GaN, pair made of a lithium substitutional on gallium and a nitrogen vacancy, overall spin moment 1 μB when the defect charge is 0, 0 μB when it is -1, metastable arrangement when it is -1 by HISS (remark: one charge is never the lowest (negative U); such values missed their lab check) -> luminescence band width at 0 K for capture of an electron by the defect with charge 0 0.44 eV, 0 K emission peak width (FWHM) for capture of a VBM hole by the -1 charge state 0.42 eV
Si(100)-(2×1), with one H on each dimer atom, etch step (*Si)2(*SiH)SiH + HCl(g) → (*Si)2SiHCl + *SiH2 (HCl breaking the Si-Si dimer bond; biaxially strained by -2%), 1.14 nm² cell by RPBE//r2SCAN+rVV10 (remark: r2SCAN+rVV10 missed its lab check on barriers) -> activation barrier relative to the adsorbed reactants 1.55 eV, ETS (relative to separated reactants) 1.62 eV, reverse barrier 1.97 eV, overall reaction barrier, taken as the greatest climb from any state to one after it 1.62 eV
α-quartz SiO2(0001) with 9.7 geminal silanols per nm², Cl atom (in Cl3Hf; bonded to Hf; one of 3 alike) of the adsorbed product of the step O-H* + HfCl4 → O-HfCl3* + HCl, coverage 0.70 per nm² by r2SCAN+rVV10 (remark: the product may have lower forms) -> Cl–Hf bond length 2.33 angstrom, perpendicular height above the outermost heavy atom of the adsorbate-free substrate 2.4 angstrom
bare Cu(111), surface Cu atom (bonded to 9 Cu, and to N of the adsorbate; 0.2 Å above the adsorbate-free surface's top heavy atom) beside intact adsorbed imidazole, coverage 1.14 per nm² by r2SCAN ΔSCF on r2SCAN+rVV10 geometries (remark: its lab check passed, but had no case like this) -> Cu 2p3/2 binding energy (referenced to the Fermi level, calibrated to one measured line) 932.56 eV, XPS chemical shift of Cu 2p3/2 from the substrate component -0.24 eV, initial-state component of the Cu 2p3/2 binding energy shift with respect to the substrate line -0.11 eV, relaxation contribution to the Cu 2p3/2 chemical shift with respect to the substrate peak -0.13 eV
Ir(701) slab (space group Fm-3m), stepped surface with (100) terraces, unreconstructed by r2SCAN+rVV10 on rescaled PBEsol geometries (remark: not checked against measurements) -> E_surf 3.65 J m⁻²
bare Ru(0001), C atom (in C13H17HfO; bonded to H, 2 C and Hf; one of 6 alike) of reacted Hf(MeCp)2Me(OMe) (split into C13H17HfO (on Ru) and CH3 (on Ru)), coverage 0.63 per nm² by r2SCAN on r2SCAN+rVV10 geometries (remark: other products may be lower; a charge-transfer final state, so the main line may lie higher) -> C Bader charge (core-hole state, incl. hole charge) -1.30 e, adsorbate's uptake of Bader electrons in response to core ionisation (overstates the charge transfer) 0.73
electron-impact fragmentation of AsFBr2 gas into the cation AsBr2⁺ and the atomic anion F⁻ by PBE0-D3(BJ)//ωB97X-D3(BJ) (remark: not checked against measurements) -> thermodynamic threshold energy at 0 K 9.48 eV
am-InGaZnO4, In atom (bonded to 6 O; 3.90 Å from the defect) at an O vacancy holding two H (charge 0; as two H on metals; the missing O was bonded to 1 Ga and 3 Zn; nearest metals Zn at 1.7 Å, Zn at 1.9 Å, Zn at 2.5 Å, Ga at 3.1 Å and In at 3.4 Å) by r2SCAN (remark: not checked against measurements; a learned potential made the glass; with the core hole its sign may differ) -> ΔEB(In 1s, initial state) with respect to the pristine-film In average -0.24 eV, initial-state In 1s core-level binding energy shift relative to the same atom in the defect-free structure -0.18 eV
monoclinic ZrO2, ruthenium substitutional on zirconium, total spin moment of 2 μB in the +2 charge state and 3 μB in the +1 charge state by HSE06 (remark: the spin is unsure; a lower electronic state was found; from an extrapolated curve; such values missed their lab check) -> Franck–Condon shift dFC in charge state +2, from the geometry of charge state +1 1.05 eV, Huang–Rhys factor on the q = +2 potential energy surface, starting from the q = +1 structure 27
alpha-Al2O3 (space group R-3c), pair made of a carbon substitutional on oxygen and a nitrogen substitutional on oxygen, charge state +1, total spin 1, approximate point group C1 by DD-PBE0 on HSE06 geometries (remark: such values missed their lab check; the ground state is unsure; not corrected for spin contamination; values under 150 MHz may be the supercell's) -> electron spin dipole-dipole part of the fine-structure parameter D 14247 MHz, magnitude of the zero-field splitting parameter E (spin-spin contribution only) 82 MHz
CF adsorbate on NH2/NH-terminated β-Si3N4(0001) (6.0 NH2 nm⁻², 6.0 NH nm⁻²), coverage 0.67 per nm², reacted: CH2NF (with NH2 from the surface, on Si) by RPBE-D3//r2SCAN+rVV10 (remark: not checked against measurements; other products may be lower) -> E_ads for reactive adsorption from the gas phase (negative if exothermic) -2.36 eV
monoclinic HfO2 (space group P21/c), Sc on Hf's site, net spin 2 μB at charge +1 and 1 μB at charge 0 by HSE06 (remark: the same atoms are lower as another defect; such energies were too low in their lab check) -> Eem for electron capture at q = +1 (vertical, if radiative) 4.28 eV